Calculations on Hf5Co (Cmmm) with PET-OMat-S (machine-learned potential) (remark: without LO-TO splitting) yield a top zone-centre optical mode of 184 cm⁻¹.